DFT results

r²SCAN+rVV10 gives rhombohedral Eu2TeI2 (R-3m) an I-site Vzz of -1.03 ×10²¹ V/m², an asymmetry parameter η of the I EFG tensor of 0.00, an absolute value of the nuclear quadrupole coupling constant of iodine of 17.2 MHz and a highest I NQR frequency of 5.17 MHz.